{"formula": "wurtzite GaN", "sg": "P63mc", "case": "P on N's site next to interstitial N, charge 0, Cs symmetry, local vibrational mode: the 4th highest of 4, in a phonon gap", "xc": "r²SCAN", "share of the mode's kinetic energy (on a Ga 2.17 Å from the defect's P)": 0.12, "share of the mode's kinetic energy (on the defect's N)": 0.07, "share of the mode's kinetic energy (on a Ga 2.16 Å from the defect's P)": 0.07, "share of the mode's kinetic energy (on a nearby Ga)": 0.06, "share of the mode's kinetic energy (on the defect's P)": 0.05}